Computed values

F on O's site in amorphous Ga-Zn oxide (Ga:Zn = 1:1), at an O site originally bonded to Ga at 1.83 Å, Ga at 1.84 Å, Zn at 1.98 Å; HSE06 (relaxed in HSE06) (remark: a learned potential made the glass; not checked against measurements; one site in one model; one of its charges may have a lower form; includes a lasting rearrangement of the glass); Ec − ε(−/+) -0.13 eV
oxygen interstitial in melt-quenched amorphous InGaZnO4 (270 K/ps), at a site where it rests at charge 0 as a peroxide ion, with O bonded to In at 2.15 Å, In at 2.21 Å, Zn at 2.36 Å, and O bonded to Zn at 1.99 Å, Zn at 2.12 Å; HSE06 (relaxed in HSE06) (remark: a learned potential made the glass; not checked against measurements, and a related check on crystals missed; the RPA puts such levels lower in energy; one site in one model); Ec − ε(2−/0) 0.92 eV